Q: What does rev-vdW-DF2 give for an ordered monolayer of C6H6O (R-OH → RO* + H*, R = phenyl, H* on a surface anion) on pristine (110) surface of rutile TiO2 (3.49 × 10¹⁴ molecules/cm², 2 per cell) (remark: this kind of calculation missed its lab check; sensitive to the slab's thickness)?
A: The monolayer thickness (top atom of the uncoated surface to top atom of the molecules, excluding H) is 4.1 Å.

Task: estimate the rev-vdW-DF2 result for an ordered monolayer of the phosphonic acid C2H7O3P (R-PO(OH)2 → RPO3H* + ½ H2, R = ethyl) on clean silver (111) surface (3.97 × 10¹⁴ molecules/cm², 2 per cell) (remark: this kind of calculation missed its lab check).
Answer: monolayer thickness (top atom of the uncoated surface to top atom of the molecules, excluding H) 5.1 Å

Task: estimate the rev-vdW-DF2 result for an ordered monolayer of the carboxylic acid C12H24O2 (R-COOH → RCOO* + H*, R = undecyl, H* on a surface anion) on pristine m-ZrO2(-111) (2.25 × 10¹⁴ molecules/cm², 1 per cell) (remark: this kind of calculation missed its lab check).
Answer: monolayer thickness (top atom of the uncoated surface to top atom of the molecules, excluding H) 7.6 Å